Simulation summary

## ordered In0.5GaAl0.5O3 in C2/c, no. 15, mobile holes (h⁺)
r2SCAN + spin-orbit coupling results
S (600 K, doping 1e+18 cm⁻³): 763 μV/K
S (600 K, doping 1e+19 cm⁻³): 564 μV/K
S (600 K, doping 1e+20 cm⁻³): 366 μV/K
S (600 K, doping 1e+21 cm⁻³): 168 μV/K

## SrBiS2F in P4/nmm, no. 129, electron carriers
r2SCAN + spin-orbit coupling results
remark: The undoped crystal's own electrons and holes change the coefficient by 10 μV/K or more up to 10¹⁸ per cm³ at 600 K and up to 10¹⁹ at 900 K, and the second set's often at heavier doping and lower temperature too. Those values hang on the gap, and on giving electrons and holes the same relaxation time. r2SCAN usually makes a gap too narrow. HSE06 gives these bands a gap of 0.70 eV
S (600 K, doping 1e+18 cm⁻³): -362 μV/K
S (600 K, doping 1e+19 cm⁻³): -335 μV/K
S (600 K, doping 1e+20 cm⁻³): -145 μV/K
S (600 K, doping 1e+21 cm⁻³): -39 μV/K

## CuGeAsS in R3m, no. 160, electron carriers
r2SCAN + spin-orbit coupling results
remark: The undoped crystal's own electrons and holes change the coefficient by 10 μV/K or more up to 10¹⁹ per cm³ at 300 K, up to 10²⁰ at 600 K and up to 10²⁰ at 900 K, and the second set's often at heavier doping and lower temperature too. Those values hang on the overlap, and on giving electrons and holes the same relaxation time. r2SCAN can close a real gap. HSE06 gives these bands a gap of 0.40 eV
S (600 K, doping 1e+18 cm⁻³): -77 μV/K
S (600 K, doping 1e+19 cm⁻³): -84 μV/K
S (600 K, doping 1e+20 cm⁻³): -116 μV/K
S (600 K, doping 1e+21 cm⁻³): -56 μV/K

## CaSn(PO4)2 in C2/m, no. 12, mobile holes (h⁺)
r2SCAN + spin-orbit coupling results
S (600 K, doping 1e+18 cm⁻³): 749 μV/K
S (600 K, doping 1e+19 cm⁻³): 551 μV/K
S (600 K, doping 1e+20 cm⁻³): 353 μV/K
S (600 K, doping 1e+21 cm⁻³): 156 μV/K

## T-YTaO4 in I41/a, no. 88, mobile holes (h⁺)
r2SCAN + spin-orbit coupling results
S (600 K, doping 1e+18 cm⁻³): 809 μV/K
S (600 K, doping 1e+19 cm⁻³): 611 μV/K
S (600 K, doping 1e+20 cm⁻³): 413 μV/K
S (600 K, doping 1e+21 cm⁻³): 217 μV/K

## topaz (Al2SiO4F2), mobile holes (h⁺)
r2SCAN + spin-orbit coupling results
S (600 K, doping 1e+18 cm⁻³): 729 μV/K
S (600 K, doping 1e+19 cm⁻³): 530 μV/K
S (600 K, doping 1e+20 cm⁻³): 333 μV/K
S (600 K, doping 1e+21 cm⁻³): 148 μV/K

## ordered Ba0.5Ca0.5O2 in P-1, no. 2, electron carriers
r2SCAN + spin-orbit coupling results
S (600 K, doping 1e+18 cm⁻³): -582 μV/K
S (600 K, doping 1e+19 cm⁻³): -385 μV/K
S (600 K, doping 1e+20 cm⁻³): -200 μV/K
S (600 K, doping 1e+21 cm⁻³): -70 μV/K

## La4N2Te2Se in C2/m, no. 12, electron carriers
r2SCAN + spin-orbit coupling results
remark: The undoped crystal's own electrons and holes change the coefficient by 10 μV/K or more up to 10¹⁸ per cm³ at 900 K, and the second set's often at heavier doping and lower temperature too. Those values hang on the gap, and on giving electrons and holes the same relaxation time. r2SCAN usually makes a gap too narrow. HSE06 gives these bands a gap of 1.21 eV
S (600 K, doping 1e+18 cm⁻³): -643 μV/K
S (600 K, doping 1e+19 cm⁻³): -446 μV/K
S (600 K, doping 1e+20 cm⁻³): -249 μV/K
S (600 K, doping 1e+21 cm⁻³): -64 μV/K

## AgAl5Se8 in P-42m, no. 111, mobile holes (h⁺)
HSE06 + spin-orbit coupling results
S (600 K, doping 1e+18 cm⁻³): 689 μV/K
S (600 K, doping 1e+19 cm⁻³): 491 μV/K
S (600 K, doping 1e+20 cm⁻³): 293 μV/K
S (600 K, doping 1e+21 cm⁻³): 103 μV/K

## keatite (SiO2), electron carriers
r2SCAN + spin-orbit coupling results
S (600 K, doping 1e+18 cm⁻³): -500 μV/K
S (600 K, doping 1e+19 cm⁻³): -304 μV/K
S (600 K, doping 1e+20 cm⁻³): -130 μV/K

## Li2Sn(OH)6·2H2O in P21/c, no. 14, mobile holes (h⁺)
HSE06 + spin-orbit coupling results
remark: The holes are so heavy that they may hop rather than move in bands, which the calculation assumes
S (600 K, doping 1e+18 cm⁻³): 876 μV/K
S (600 K, doping 1e+19 cm⁻³): 678 μV/K
S (600 K, doping 1e+20 cm⁻³): 480 μV/K
S (600 K, doping 1e+21 cm⁻³): 281 μV/K

## Zr2TiSe6 in C2/m, holes
r2SCAN + spin-orbit coupling results
remark: The undoped crystal's own electrons and holes change the coefficient by 10 μV/K or more up to 10¹⁹ per cm³ at 300 K, up to 10²⁰ at 600 K and up to 10²⁰ at 900 K, and the second set's often at heavier doping and lower temperature too. Those values hang on the gap, and on giving electrons and holes the same relaxation time. r2SCAN usually makes a gap too narrow. HSE06 gives these bands a gap of 0.47 eV
S (600 K, doping 1e+18 cm⁻³): 54 μV/K
S (600 K, doping 1e+19 cm⁻³): 86 μV/K
S (600 K, doping 1e+20 cm⁻³): 157 μV/K
S (600 K, doping 1e+21 cm⁻³): 60 μV/K

## BaAl2Ti2O8 in P-3, no. 147, mobile holes (h⁺)
HSE06 + spin-orbit coupling results
S (600 K, doping 1e+18 cm⁻³): 849 μV/K
S (600 K, doping 1e+19 cm⁻³): 650 μV/K
S (600 K, doping 1e+20 cm⁻³): 452 μV/K
S (600 K, doping 1e+21 cm⁻³): 255 μV/K

## BiGaO3 in P4mm, no. 99, electron carriers
HSE06 + spin-orbit coupling results
S (600 K, doping 1e+18 cm⁻³): -463 μV/K
S (600 K, doping 1e+19 cm⁻³): -268 μV/K
S (600 K, doping 1e+20 cm⁻³): -103 μV/K

## Cd3BeTe4 in P-43m, electrons
HSE06 + spin-orbit coupling results
S (600 K, doping 1e+18 cm⁻³): -327 μV/K
S (600 K, doping 1e+19 cm⁻³): -148 μV/K
S (600 K, doping 1e+20 cm⁻³): -53 μV/K

## TlHoSe2 in R-3m, no. 166, mobile holes (h⁺)
hybrid DFT (HSE06) results
S (600 K, doping 1e+18 cm⁻³): 424 μV/K
S (600 K, doping 1e+19 cm⁻³): 232 μV/K
S (600 K, doping 1e+20 cm⁻³): 84 μV/K

## BaBeSiO4 in Cm, electrons
r2SCAN + spin-orbit coupling results
S (600 K, doping 1e+18 cm⁻³): -498 μV/K
S (600 K, doping 1e+19 cm⁻³): -302 μV/K
S (600 K, doping 1e+20 cm⁻³): -127 μV/K

## ordered Bi2Se2.5S0.5 in C2/m, no. 12, mobile holes (h⁺)
HSE06 + spin-orbit coupling results
S (600 K, doping 1e+18 cm⁻³): -94 μV/K
S (600 K, doping 1e+19 cm⁻³): -69 μV/K
S (600 K, doping 1e+20 cm⁻³): 147 μV/K
S (600 K, doping 1e+21 cm⁻³): 112 μV/K

## alpha-KB3H8, electron carriers
HSE06 + spin-orbit coupling results
S (600 K, doping 1e+18 cm⁻³): -731 μV/K
S (600 K, doping 1e+19 cm⁻³): -533 μV/K
S (600 K, doping 1e+20 cm⁻³): -337 μV/K
S (600 K, doping 1e+21 cm⁻³): -155 μV/K

## Ba3SnP3 in P21/c, no. 14, mobile holes (h⁺)
r2SCAN + spin-orbit coupling results
remark: The undoped crystal's own electrons and holes change the coefficient by 10 μV/K or more up to 10¹⁸ per cm³ at 900 K, and the second set's often at heavier doping and lower temperature too. Those values hang on the gap, and on giving electrons and holes the same relaxation time. r2SCAN usually makes a gap too narrow. HSE06 gives these bands a gap of 1.37 eV
S (600 K, doping 1e+18 cm⁻³): 597 μV/K
S (600 K, doping 1e+19 cm⁻³): 400 μV/K
S (600 K, doping 1e+20 cm⁻³): 210 μV/K
S (600 K, doping 1e+21 cm⁻³): 53 μV/K

## ordered Hg0.5Cd0.5O in R-3m, no. 166, electron carriers
r2SCAN + spin-orbit coupling results
remark: The undoped crystal's own electrons and holes change the coefficient by 10 μV/K or more up to 10¹⁸ per cm³ at 900 K, and the second set's often at heavier doping and lower temperature too. Those values hang on the gap, and on giving electrons and holes the same relaxation time. r2SCAN usually makes a gap too narrow. HSE06 gives these bands a gap of 1.96 eV
S (600 K, doping 1e+18 cm⁻³): -454 μV/K
S (600 K, doping 1e+19 cm⁻³): -261 μV/K
S (600 K, doping 1e+20 cm⁻³): -99 μV/K

## alpha-Hf2O(PO4)2 in C2/m, holes
HSE06 + spin-orbit coupling results
S (600 K, doping 1e+18 cm⁻³): 777 μV/K
S (600 K, doping 1e+19 cm⁻³): 578 μV/K
S (600 K, doping 1e+20 cm⁻³): 380 μV/K
S (600 K, doping 1e+21 cm⁻³): 186 μV/K

## Rb2S3 in Cmc21, no. 36, mobile holes (h⁺)
HSE06 + spin-orbit coupling results
S (600 K, doping 1e+18 cm⁻³): 753 μV/K
S (600 K, doping 1e+19 cm⁻³): 555 μV/K
S (600 K, doping 1e+20 cm⁻³): 356 μV/K
S (600 K, doping 1e+21 cm⁻³): 157 μV/K

## ramsdellite-type TiO2, electron carriers
r2SCAN + spin-orbit coupling results
S (600 K, doping 1e+18 cm⁻³): -790 μV/K
S (600 K, doping 1e+19 cm⁻³): -592 μV/K
S (600 K, doping 1e+20 cm⁻³): -394 μV/K
S (600 K, doping 1e+21 cm⁻³): -206 μV/K

## Ba3MgTa2O9 in P-3m1, no. 164, mobile holes (h⁺)
HSE06 + spin-orbit coupling results
S (600 K, doping 1e+18 cm⁻³): 805 μV/K
S (600 K, doping 1e+19 cm⁻³): 606 μV/K
S (600 K, doping 1e+20 cm⁻³): 408 μV/K
S (600 K, doping 1e+21 cm⁻³): 211 μV/K

## mullite-type Bi2Ga4O9, electron carriers
r2SCAN + spin-orbit coupling results
S (600 K, doping 1e+18 cm⁻³): -564 μV/K
S (600 K, doping 1e+19 cm⁻³): -367 μV/K
S (600 K, doping 1e+20 cm⁻³): -185 μV/K
S (600 K, doping 1e+21 cm⁻³): -64 μV/K

## CuRhS2 in R-3m, no. 166, electron carriers
r2SCAN + spin-orbit coupling results
remark: The undoped crystal's own electrons and holes change the coefficient by 10 μV/K or more up to 10¹⁹ per cm³ at 900 K, and the second set's often at heavier doping and lower temperature too. Those values hang on the gap, and on giving electrons and holes the same relaxation time. r2SCAN usually makes a gap too narrow. HSE06 gives these bands a gap of 1.65 eV
S (600 K, doping 1e+18 cm⁻³): -612 μV/K
S (600 K, doping 1e+19 cm⁻³): -417 μV/K
S (600 K, doping 1e+20 cm⁻³): -227 μV/K
S (600 K, doping 1e+21 cm⁻³): -88 μV/K

## SmIrSi3 in I4mm, no. 107, mobile holes (h⁺)
hybrid DFT (HSE06) results
S (600 K, doping 1e+18 cm⁻³): 6 μV/K
S (600 K, doping 1e+19 cm⁻³): 6 μV/K
S (600 K, doping 1e+20 cm⁻³): 6 μV/K
S (600 K, doping 1e+21 cm⁻³): 6 μV/K

## Y2ZnSe4 spinel, electron carriers
r2SCAN + spin-orbit coupling results
remark: The undoped crystal's own electrons and holes change the coefficient by 10 μV/K or more up to 10¹⁸ per cm³ at 600 K and up to 10¹⁹ at 900 K, and the second set's often at heavier doping and lower temperature too. Those values hang on the gap, and on giving electrons and holes the same relaxation time. r2SCAN usually makes a gap too narrow. HSE06 gives these bands a gap of 0.91 eV
S (600 K, doping 1e+18 cm⁻³): -373 μV/K
S (600 K, doping 1e+19 cm⁻³): -201 μV/K
S (600 K, doping 1e+20 cm⁻³): -70 μV/K

## Rb2ZnI4 in P21/m, no. 11, electron carriers
r2SCAN + spin-orbit coupling results
S (600 K, doping 1e+18 cm⁻³): -541 μV/K
S (600 K, doping 1e+19 cm⁻³): -346 μV/K
S (600 K, doping 1e+20 cm⁻³): -174 μV/K
S (600 K, doping 1e+21 cm⁻³): -35 μV/K

## Sm4N2S3 in C2/m, no. 12, electron carriers
hybrid DFT (HSE06) results
S (600 K, doping 1e+18 cm⁻³): -638 μV/K
S (600 K, doping 1e+19 cm⁻³): -440 μV/K
S (600 K, doping 1e+20 cm⁻³): -242 μV/K
S (600 K, doping 1e+21 cm⁻³): -56 μV/K

## ordered Ba1.5Sr0.5CaWO6 in P1, no. 1, mobile holes (h⁺)
r2SCAN + spin-orbit coupling results
S (600 K, doping 1e+18 cm⁻³): 823 μV/K
S (600 K, doping 1e+19 cm⁻³): 625 μV/K
S (600 K, doping 1e+20 cm⁻³): 426 μV/K
S (600 K, doping 1e+21 cm⁻³): 228 μV/K